First-principles data

AlCu2Ag2 in R3m, uniaxially strained by +1.2% along [0001] | PBEsol (remark: doubtful) | average transverse strain -0.384 %
Ti4AlC2As in P-6m2, +2% uniaxial strain along [1-100] | r²SCAN | average transverse strain -0.582 %
MoZr4C5 in R-3m, uniaxially strained by +1.6% along [0001] | r²SCAN | average transverse strain -0.368 %
GeSi2N4 in R3m, uniaxially strained by -1.2% along [1-100] | PBE | average transverse strain 0.216 %
WTaS2Se2 in P3m1, uniaxially strained by -0.75% along [11-20] | PBE+D3(BJ) | average transverse strain 0.131 %
BiCu in P63/mmc, uniaxially strained by +3.6% along [1-100] | PBEsol | average transverse strain -1.176 %
V2Mo2S5Se3 in P3m1, uniaxially strained by -1.6% along [1-100] | PBE+D3(BJ) | average transverse strain 0.320 %
LiSbTe2 in P-3m1, uniaxially strained by -3% along [0001] | PBEsol | average transverse strain 0.758 %
PbSiS3 in R3c, -2% uniaxial strain along [0001] | PBEsol | average transverse strain 0.424 %
Sn2ZnMg3O8 in R-3m, uniaxially strained by -0.8% along [0001] | PBEsol | average transverse strain 0.209 %
Ba3MgNb2O9 in P-3m1, -3.6% uniaxial strain along [0001] | r²SCAN | average transverse strain 0.808 %
AuCu6 in R-3m, -0.5% uniaxial strain along [0001] | PBEsol (remark: doubtful) | average transverse strain 0.133 %
TiZrPb2O6 in P4mm, uniaxially strained by -1% along [001] | PBE | average transverse strain 0.237 %
Al2Ni in P-3m1, uniaxially strained by -1.6% along [0001] | PBEsol | average transverse strain 0.388 %
MoTiS4 in P-6m2, uniaxially strained by -1% along [1-100] | rev-vdW-DF2 | average transverse strain 0.216 %
SnTaZrSe6 in P3m1, uniaxially strained by +1% along [11-20] | r2SCAN+D3(BJ) | average transverse strain -0.213 %